When Ni3 Pd1 Pt1 Zr1 (#8) (Cm configuration, 33% heteroatomic pairs) is calculated with DFT (PBEsol), the N(E) within ~0.4 eV of E_F is 1.060 states/eV per atom and the relative energy E_rel (reference: R3m ordering) is 9.572 meV/atom.
When Mo1 Nb3 Se2 Te6 (#156) is calculated with r2SCAN+rVV10, the N(E) within ~0.4 eV of E_F is 0.638 states/eV per atom.
When O1 Pt1 Te1 (#123) is calculated with HSE06 hybrid DFT, the N(E) within ~0.4 eV of E_F is 0.356 states/eV per atom.
When Hf3 Se3 Te5 Zr1 (#156) (P = 1 GPa) is calculated with r2SCAN+D3(BJ), the N(E) within ~0.4 eV of E_F is 0.198 states/eV per atom.
We ran optB88-vdW on Fe8 Mn1 Pd4 Pt3 (#99) (with the lattice vectors of MnFe8Co3Pd4) and found that its N(E) within ~0.4 eV of E_F is 0.977 states/eV per atom, its spin polarization near the Fermi level is -28.72 % and its highest spin magnetic moment among all atomic sites is 2.742 Bohr magnetons.
When Mg7 Pt3 (#229) is calculated with OFR2 (remark: doubtful), the N(E) within ~0.4 eV of E_F is 0.359 states/eV per atom.
When Al5 Ga1 N2 P1 Sb3 (#8) is calculated with SG4, the N(E) within ~0.4 eV of E_F is 0.155 states/eV per atom.
When Ru6 Ti5 W1 (#65) (with the lattice vectors of WRu6Al5) is calculated with HSE06 hybrid DFT, the N(E) within ~0.4 eV of E_F is 0.318 states/eV per atom.
We ran DFT (PBEsol) on Ir3RuSe8 (R-3) and found that its N(E) within ~0.4 eV of E_F is 0.636 states/eV per atom.
We ran TPSS on Si3 Y4 (#220) (P = 1.5 GPa) and found that its N(E) within ~0.4 eV of E_F is 0.435 states/eV per atom.
When Pt1 Se3 Sn1 (#2) (P-1 ordering) is calculated with rev-vdW-DF2, the N(E) within ~0.4 eV of E_F is 0.263 states/eV per atom.
When Ag2 Cd1 Se2 Sn1 Te2 (#39) is calculated with DFT (PBEsol), the N(E) within ~0.4 eV of E_F is 0.292 states/eV per atom and the relative energy E_rel (reference: Fmm2 ordering) is 49.27 meV/atom.